Crystal  Space group  System  Theory  Result
Cs2Rb6AuIn11  R-3c  temperature: 300  r²SCAN  max. principal κL (300 K, BTE, r2SCAN) 0.26 W/(m·K); κL (avg., isotopically pure, 300 K, r2SCAN-BTE) 0.26 W/(m·K); 4-phonon to total scattering rate ratio for heat-carrying modes (phonon BTE, r2SCAN, 300 K) 10.5 %; MFP below which phonons contribute 50% of κ_lat at 300 K (r²SCAN, BTE) 18.3 nm; r2SCAN phonon thermal conductivity in the a direction at 300 K from Boltzmann transport theory 0.26 W/(m·K); lattice thermal conductivity along the b axis at 300 K (BTE, r2SCAN) 0.26 W/(m·K)
monoclinic BaPTe₃  P2₁/c  temperature: 300  r²SCAN  max. principal κL (300 K, BTE, r2SCAN) 0.74 W/(m·K); κL (avg., isotopically pure, 300 K, r2SCAN-BTE) 0.57 W/(m·K); 4-phonon to total scattering rate ratio for heat-carrying modes (phonon BTE, r2SCAN, 300 K) 9.0 %; MFP below which phonons contribute 50% of κ_lat at 300 K (r²SCAN, BTE) 20.2 nm; r2SCAN phonon thermal conductivity in the a direction at 300 K from Boltzmann transport theory 0.64 W/(m·K); lattice thermal conductivity along the b axis at 300 K (BTE, r2SCAN) 0.47 W/(m·K)
rhombohedral Ba₆Sr₃Pb₃Cu₆Sn₆Sb₂S₃₂  R3  -  r²SCAN  max. principal κL (300 K, BTE, r2SCAN) 0.38 W/(m·K)
alpha-zinc molybdenum oxide  -  temperature: 300  r²SCAN  max. principal κL (300 K, BTE, r2SCAN) 1.37 W/(m·K); κL (avg., isotopically pure, 300 K, r2SCAN-BTE) 1.28 W/(m·K); 4-phonon to total scattering rate ratio for heat-carrying modes (phonon BTE, r2SCAN, 300 K) 26.2 %; MFP below which phonons contribute 50% of κ_lat at 300 K (r²SCAN, BTE) 13.4 nm; r2SCAN phonon thermal conductivity in the a direction at 300 K from Boltzmann transport theory 1.33 W/(m·K); lattice thermal conductivity along the b axis at 300 K (BTE, r2SCAN) 1.29 W/(m·K)
Si3(BO3)4  I-43d  temperature: 300  r²SCAN  max. principal κL (300 K, BTE, r2SCAN) 1.21 W/(m·K); κL (avg., isotopically pure, 300 K, r2SCAN-BTE) 1.22 W/(m·K); 4-phonon to total scattering rate ratio for heat-carrying modes (phonon BTE, r2SCAN, 300 K) 42.2 %; MFP below which phonons contribute 50% of κ_lat at 300 K (r²SCAN, BTE) 2.4 nm; r2SCAN phonon thermal conductivity in the a direction at 300 K from Boltzmann transport theory 1.21 W/(m·K); lattice thermal conductivity along the b axis at 300 K (BTE, r2SCAN) 1.21 W/(m·K)
cubic yttrium carbide (Y₄C₃)  I4̄3d  temperature: 300  r²SCAN  max. principal κL (300 K, BTE, r2SCAN) 3.89 W/(m·K); κL (avg., isotopically pure, 300 K, r2SCAN-BTE) 3.89 W/(m·K); 4-phonon to total scattering rate ratio for heat-carrying modes (phonon BTE, r2SCAN, 300 K) 27.8 %; MFP below which phonons contribute 50% of κ_lat at 300 K (r²SCAN, BTE) 5.9 nm; r2SCAN phonon thermal conductivity in the a direction at 300 K from Boltzmann transport theory 3.89 W/(m·K); lattice thermal conductivity along the b axis at 300 K (BTE, r2SCAN) 3.89 W/(m·K)
trigonal barium hafnium tungsten oxide (Ba₅Hf₂W₂O₁₅)  P3̄m1  temperature: 300  r²SCAN  max. principal κL (300 K, BTE, r2SCAN) 4.07 W/(m·K); κL (avg., isotopically pure, 300 K, r2SCAN-BTE) 3.47 W/(m·K); 4-phonon to total scattering rate ratio for heat-carrying modes (phonon BTE, r2SCAN, 300 K) 9.0 %; MFP below which phonons contribute 50% of κ_lat at 300 K (r²SCAN, BTE) 13.4 nm; r2SCAN phonon thermal conductivity in the a direction at 300 K from Boltzmann transport theory 4.07 W/(m·K); lattice thermal conductivity along the b axis at 300 K (BTE, r2SCAN) 4.07 W/(m·K)
AgHg2GaTe4  Pmn21  temperature: 300  r2SCAN+rVV10  max. principal κL (300 K, BTE, r2SCAN) 0.51 W/(m·K); κL (avg., isotopically pure, 300 K, r2SCAN-BTE) 0.46 W/(m·K); 4-phonon to total scattering rate ratio for heat-carrying modes (phonon BTE, r2SCAN, 300 K) 38.1 %; MFP below which phonons contribute 50% of κ_lat at 300 K (r²SCAN, BTE) 13.1 nm; r2SCAN phonon thermal conductivity in the a direction at 300 K from Boltzmann transport theory 0.51 W/(m·K); lattice thermal conductivity along the b axis at 300 K (BTE, r2SCAN) 0.39 W/(m·K)
cubic magnesium iridium selenide (MgIr₂Se₄)  Fd3̄m  temperature: 300  r²SCAN  max. principal κL (300 K, BTE, r2SCAN) 18.19 W/(m·K); κL (avg., isotopically pure, 300 K, r2SCAN-BTE) 18.73 W/(m·K); 4-phonon to total scattering rate ratio for heat-carrying modes (phonon BTE, r2SCAN, 300 K) 3.4 %; MFP below which phonons contribute 50% of κ_lat at 300 K (r²SCAN, BTE) 177.9 nm; r2SCAN phonon thermal conductivity in the a direction at 300 K from Boltzmann transport theory 18.19 W/(m·K); lattice thermal conductivity along the b axis at 300 K (BTE, r2SCAN) 18.19 W/(m·K)
KNbMo2Si6N12  R32  -  r²SCAN  max. principal κL (300 K, BTE, r2SCAN) 92.34 W/(m·K)
Al2(CN2)3  R-3c  -  r²SCAN  max. principal κL (300 K, BTE, r2SCAN) 18.84 W/(m·K)
orthorhombic barium zinc oxide (BaZn₂O₃)  Immm  -  r²SCAN  max. principal κL (300 K, BTE, r2SCAN) 4.32 W/(m·K)
triclinic Be₆Ge₂SiO₁₂  P1̄  temperature: 300  r²SCAN  max. principal κL (300 K, BTE, r2SCAN) 41.04 W/(m·K); κL (avg., isotopically pure, 300 K, r2SCAN-BTE) 35.32 W/(m·K); 4-phonon to total scattering rate ratio for heat-carrying modes (phonon BTE, r2SCAN, 300 K) 2.0 %; MFP below which phonons contribute 50% of κ_lat at 300 K (r²SCAN, BTE) 200.3 nm; r2SCAN phonon thermal conductivity in the a direction at 300 K from Boltzmann transport theory 30.83 W/(m·K); lattice thermal conductivity along the b axis at 300 K (BTE, r2SCAN) 32.04 W/(m·K)
orthorhombic ordered Mg₀.₅Cd₀.₅Sb₂  F222  temperature: 300  r2SCAN+rVV10  max. principal κL (300 K, BTE, r2SCAN) 2.93 W/(m·K); κL (avg., isotopically pure, 300 K, r2SCAN-BTE) 2.40 W/(m·K); 4-phonon to total scattering rate ratio for heat-carrying modes (phonon BTE, r2SCAN, 300 K) 13.7 %; MFP below which phonons contribute 50% of κ_lat at 300 K (r²SCAN, BTE) 50.0 nm; r2SCAN phonon thermal conductivity in the a direction at 300 K from Boltzmann transport theory 1.68 W/(m·K); lattice thermal conductivity along the b axis at 300 K (BTE, r2SCAN) 2.52 W/(m·K)
Cs4Rb2Ti2O7  P21/c  temperature: 300  r²SCAN  max. principal κL (300 K, BTE, r2SCAN) 0.59 W/(m·K); κL (avg., isotopically pure, 300 K, r2SCAN-BTE) 0.57 W/(m·K); 4-phonon to total scattering rate ratio for heat-carrying modes (phonon BTE, r2SCAN, 300 K) 18.6 %; MFP below which phonons contribute 50% of κ_lat at 300 K (r²SCAN, BTE) 11.3 nm; r2SCAN phonon thermal conductivity in the a direction at 300 K from Boltzmann transport theory 0.59 W/(m·K); lattice thermal conductivity along the b axis at 300 K (BTE, r2SCAN) 0.57 W/(m·K)
monoclinic magnesium aluminum fluoride (Mg₂AlF₇)  C2/m  temperature: 300, grain: 20  r²SCAN  max. principal κL (300 K, BTE, r2SCAN) 12.06 W/(m·K); κL (avg., isotopically pure, 300 K, r2SCAN-BTE) 7.58 W/(m·K); 4-phonon to total scattering rate ratio for heat-carrying modes (phonon BTE, r2SCAN, 300 K) 10.7 %; MFP below which phonons contribute 50% of κ_lat at 300 K (r²SCAN, BTE) 20.1 nm; r2SCAN phonon thermal conductivity in the a direction at 300 K from Boltzmann transport theory 3.48 W/(m·K); lattice thermal conductivity along the b axis at 300 K (BTE, r2SCAN) 12.06 W/(m·K)